Compound; Case; Method; Remark; Computed gap between the doped cell's filled and empty bands (at the sampled k-points) [eV]
2H-stacked MoSe2 (P63/mmc) in which ruthenium substitutes for 4.17% of the molybdenum atoms (impurity density 6.7×10²⁰ cm⁻³); bulk, supercell with neutral dopants, fixed undoped r2SCAN+rVV10 lattice, Wyckoff site symmetry mm2, spin-orbit coupling omitted; HSE06 on r²SCAN+rVV10 geometries; "not checked against measurements; another form is close in energy, and other methods may prefer it"; 0.856
MgZnO2 (Pmc21) with 12.5% of the Zn sites occupied by Hf (2.6×10²¹ cm⁻³); ordered alloy supercell, periodic charge-neutral doping, pristine r2SCAN lattice constants, SOC not included; HSE06 on r²SCAN geometries; "not checked against measurements; the host is distorted throughout the cell"; 2.024